Computed values

Within r2SCAN, Mg5Cu4 in C2/m is found to have a nearest neighbours (Cu–Cu) of 2.44 Å and a nearest neighbours (Mg–Cu) of 2.65 Å.
Within r2SCAN, Rh$_{2}$Mg$_{11}$ in I$\bar{4}$3m is found to have a nearest neighbours (Mg–Rh) of 2.81 Å and a nearest neighbours (Mg–Mg) of 2.83 Å.